DFT results

- HgInN$_3$O$_6$ (No. 146): DFT-HSE06 density ρ 4.475 g/cm3, mean nearest-neighbor separation 1.500 angstrom, cell length a 7.826 angstrom, lattice constant c 9.516 angstrom, average In-site bond length (6 nearest neighbors) 2.960 angstrom
- VBAsO (No. 129): DFT-PBEsol 589 nm reflectivity 43.25 %, refractive index n (λ = 589 nm) 3.143, k at 589 nm 2.234, refractive index n (λ = 193 nm) 1.455, k at 193 nm 1.994
- lithium manganese chloride (Li$_2$MnCl$_4$) (No. 82): PET-OMat-S (machine-learned potential) ΔE$_f$ -1.68 eV/atom
- intermetallic Y$_4$IrNi$_3$ (No. 139): DFT-PBEsol average volume per atom 18.8 A^3/atom
- strontium nickel ruthenium germanide (SrNiRuGe$_2$) (No. 119): DFT-r2SCAN D(E) averaged from about 0.2 eV below to about 0.2 eV above E$_F$ 0.327 states/eV per atom
- VSiO$_2$ (No. 166): DFT-PBEsol (remark: without LO-TO splitting) ω$_{max}$(Γ) 649 cm^-1
- C5H6N2O4 (P-1), at 1.5 GPa: LC-ωPBE calculated minimum direct band gap 10.77 eV
- HfPtGe (P63mc): DFT-PBEsol average volume per atom 17.3 A^3/atom